Computed values

Si in Ia-3, +1.5% biaxial strain in the (110) plane, other dimensions held / DFT-r2SCAN / mean NN distance 2.325 Å / minimum first-shell distance around Si 2.324 Å / largest Si–ligand distance in the first coordination shell 2.425 Å
NaTl₂NbSe₄ in I-42m / DFT-r2SCAN (remark: without LO-TO splitting) / maximum zone-center phonon frequency (no LO-TO splitting) 309 cm⁻¹